{"formula": "reaction Ir(MeCp)(chd)* → Ir(chd)* + (MeCp)* on Ir(211) precovered with 7.7 CO per nm²", "case": "1.82 nm² cell, chd: 1,3-cyclohexadiene", "xc": "RPBE//rev-vdW-DF2", "remark": "an adsorbate's ring lies on the surface, and has nearly left its metal; the reactant is unbound in this method, so this means little", "forward barrier Ea,fwd, referenced to the adsorbed reactant [eV]": 0.16}
{"formula": "conversion of adsorbed Mo((CH3)3CN)2(N(CH3)2)2 into Mo((CH3)3CN)2(CH3NCH2)(N(CH3)2) and an H atom, both adsorbed, on molybdenum (321) precovered by 5.4 Si atoms per square nanometre", "case": "1.67 nm² cell", "xc": "r2SCAN+rVV10//rev-vdW-DF2", "remark": "the same calculation in rev-vdW-DF2 missed its lab check on clean surfaces' barriers", "forward barrier Ea,fwd, referenced to the adsorbed reactant [eV]": 0.64, "apparent activation energy relative to the gas-phase reactant [eV]": -2.71}
{"formula": "reaction Rh(acac)(cod)* → Rh(acac)* + cod* on Rh(111) precovered with 10.2 H per nm²", "case": "1.57 nm² cell, acac: acetylacetonate, cod: 1,5-cyclooctadiene", "xc": "RPBE//rev-vdW-DF2", "remark": "only an estimate, as no saddle converged; the reactant is unbound in this method, so this means little", "forward barrier Ea,fwd, referenced to the adsorbed reactant [eV]": 1.39}
{"formula": "surface decomposition of CH3C(CH2)N* to CH2C(CH2)N* + H* on the Al termination of NiAl(100)", "xc": "RPBE//rev-vdW-DF2", "forward barrier Ea,fwd, referenced to the adsorbed reactant [eV]": 0.97}
{"formula": "the reaction CH3CH2I* → CH2CH2I* + H* on Ru(0001) precovered with 1.3 hfac per nm²", "case": "1.59 nm² cell, hfac: hexafluoroacetylacetonate", "xc": "r2SCAN+rVV10//rev-vdW-DF2", "remark": "the same calculation in rev-vdW-DF2 missed its lab check on clean surfaces' barriers; a reactant or product has no intact minimum; further bonds break past the saddle", "forward barrier Ea,fwd, referenced to the adsorbed reactant [eV]": 0.29}
{"formula": "the reaction SiHCl3* → SiHCl2* + Cl* on Si-terminated tetragonal MoSi2(112) precovered with 2.4 (CH3)3CN per nm²", "case": "1.65 nm² cell", "xc": "optB88-vdW//rev-vdW-DF2", "remark": "the same calculation in rev-vdW-DF2 missed its lab check on clean surfaces' barriers; the barrier may be too low, as DFT didn't follow the whole path", "forward barrier Ea,fwd, referenced to the adsorbed reactant [eV]": 1.56, "apparent activation energy relative to the gas-phase reactant [eV]": 1.04}
{"formula": "Ru(C2H4)Cl3(ads) → RuCl3(ads) + C2H4(ads) on mixed-terminated (Al/Ru) RuAl(110)", "xc": "optB88-vdW//rev-vdW-DF2", "remark": "the same calculation in rev-vdW-DF2 missed its lab check; the top lies below the separated reactants or products", "forward barrier Ea,fwd, referenced to the adsorbed reactant [eV]": 0.17}
{"formula": "splitting of surface-bound WBr5 into adsorbed WBr4 and one bromine adatom on the silicon-terminated (112) face of tetragonal WSi2 precovered with 5.6 iodine atoms per square nanometer", "case": "1.24 nm² cell", "xc": "optB88-vdW//rev-vdW-DF2", "remark": "the same calculation in rev-vdW-DF2 missed its lab check on clean surfaces' barriers; the surface itself rearranges; the layer has a lower arrangement that the search missed; the layer rearranges into a higher form than its reference, and a lower one may exist; may include a further rebuilding of the surface", "forward barrier Ea,fwd, referenced to the adsorbed reactant [eV]": 0.46}
{"formula": "reaction Ti(N(CH3)2)3(Cp)* → Ti(N(CH3)2)2(Cp)* + N(CH3)2* on Si-terminated C54-TiSi2(111) precovered with 4.4 I per nm²", "case": "1.82 nm² cell", "xc": "optB88-vdW//rev-vdW-DF2", "remark": "the same calculation in rev-vdW-DF2 missed its lab check on clean surfaces' barriers; the layer rearranges into a higher form than its reference, and a lower one may exist", "forward barrier Ea,fwd, referenced to the adsorbed reactant [eV]": 0.86, "apparent activation energy relative to the gas-phase reactant [eV]": 0.04}
{"formula": "Ni(CH2CHCH2)2* scission to Ni(CH2CHCH2)(CH2CCH2)* + H* over Ni-terminated δ-phase Ni2Si (100) (lattice axes b < a < c) carrying 8.6 preadsorbed SiCl per nm²", "case": "1.05 nm² cell", "xc": "RPBE//rev-vdW-DF2", "remark": "the layer has a lower arrangement that the search missed; the surface itself rearranges; the layer rearranges into a higher form than its reference, and a lower one may exist; the barrier may be too low, as DFT didn't follow the whole path; the reactant is unbound in this method, so this means little", "forward barrier Ea,fwd, referenced to the adsorbed reactant [eV]": 6.24}
{"formula": "reaction AlCl* → Al* + Cl* on Al/Cu-terminated η2-CuAl(001) (axes b < c < a)", "xc": "r2SCAN+rVV10//rev-vdW-DF2", "remark": "the same calculation in rev-vdW-DF2 missed its lab check", "forward barrier Ea,fwd, referenced to the adsorbed reactant [eV]": 0.44, "apparent activation energy relative to the gas-phase reactant [eV]": -1.71}
{"formula": "breakdown of Al(CH3)3Cl already adsorbed on nickel (111) into Al(CH3)2Cl* and CH3*", "xc": "optB88-vdW//rev-vdW-DF2", "remark": "the same calculation in rev-vdW-DF2 missed its lab check; a bond is so stretched that an adsorbate may be little more than its pieces; only an estimate, as no saddle converged", "forward barrier Ea,fwd, referenced to the adsorbed reactant [eV]": 0.07}
{"formula": "reaction SiHCl3* → SiHCl2* + Cl* on Si-terminated MnP-type RhSi(011) (axes b < a < c) precovered with 3.8 CH2CHCH2 per nm²", "case": "1.58 nm² cell", "xc": "optB88-vdW//rev-vdW-DF2", "remark": "the same calculation in rev-vdW-DF2 missed its lab check on clean surfaces' barriers; the layer has a lower arrangement that the search missed; the layer rearranges into a higher form than its reference, and a lower one may exist; the saddle is mainly another motion than the bond's breaking; further bonds break past the saddle", "forward barrier Ea,fwd, referenced to the adsorbed reactant [eV]": 0.44}
{"formula": "reaction AlH3(N(CH3)3)* → AlH2(N(CH3)3)* + H* on Al/Co-terminated CoAl(110) precovered with 6.6 Cl per nm²", "case": "0.91 nm² cell", "xc": "optB88-vdW//rev-vdW-DF2", "remark": "the same calculation in rev-vdW-DF2 missed its lab check on clean surfaces' barriers; the layer rearranges into a higher form than its reference, and a lower one may exist", "forward barrier Ea,fwd, referenced to the adsorbed reactant [eV]": 0.19, "apparent activation energy relative to the gas-phase reactant [eV]": -2.54, "ΔETS relative to the clean surface (gas-phase reference for both) [eV]": 0.69}
{"formula": "the reaction Nb(CH3)3Cl2* → Nb(CH2)(CH3)2Cl2* + H* on Si-terminated NbSi2(10-12) precovered with 7.8 Cl per nm²", "case": "1.53 nm² cell", "xc": "rev-vdW-DF2", "remark": "this method missed its lab check on clean surfaces' barriers; the surface itself rearranges; an adsorbed state may be short-lived; the layer has a lower arrangement that the search missed; the layer rearranges into a higher form than its reference, and a lower one may exist", "forward barrier Ea,fwd, referenced to the adsorbed reactant [eV]": 1.68}
{"formula": "CH3NCCH* → CH2NCCH* + H* step on a θ-CuAl2(101) slab with mixed Al/Cu termination", "xc": "RPBE//rev-vdW-DF2", "forward barrier Ea,fwd, referenced to the adsorbed reactant [eV]": 1.11}
{"formula": "H loss from adsorbed AlH(CH3)2 to give Al(CH3)2* and H* on the Al/Ir termination of IrAl(110) after preadsorption of 9.8 F atoms nm⁻²", "case": "1.02 nm² cell", "xc": "RPBE//rev-vdW-DF2", "remark": "the surface itself rearranges; the layer rearranges into a higher form than its reference, and a lower one may exist; an adsorbed state may be short-lived; it may split as it lands; the layer has a lower arrangement that the search missed; the saddle has no imaginary mode on a rigid slab; the search may have missed a lower arrangement of the layer; may include a further rebuilding of the surface", "forward barrier Ea,fwd, referenced to the adsorbed reactant [eV]": 0.32}
{"formula": "SiH3Cl(ad) → SiH2Cl(ad) + H(ad) on NiSi(111) (Ni/Si-terminated) with dmap precoverage 1.9 nm⁻²", "case": "1.54 nm² cell, dmap: 1-dimethylamino-2-propoxide", "xc": "r2SCAN+rVV10//rev-vdW-DF2", "remark": "the same calculation in rev-vdW-DF2 missed its lab check on clean surfaces' barriers; the layer has a lower arrangement that the search missed", "forward barrier Ea,fwd, referenced to the adsorbed reactant [eV]": 0.18, "apparent activation energy relative to the gas-phase reactant [eV]": -0.67}
{"formula": "reaction Hf(CpH)* → Hf* + CpH* on Hf/N-terminated HfN(100)", "xc": "r2SCAN+rVV10//rev-vdW-DF2", "remark": "the same calculation in rev-vdW-DF2 missed its lab check; DFT didn't follow the whole path", "forward barrier Ea,fwd, referenced to the adsorbed reactant [eV]": 2.40}
{"formula": "SiHCl2* → SiCl2* + H* on Si-terminated HfSi(210) (b < c < a)", "xc": "r2SCAN+rVV10//rev-vdW-DF2", "remark": "the same calculation in rev-vdW-DF2 missed its lab check", "forward barrier Ea,fwd, referenced to the adsorbed reactant [eV]": 0.58}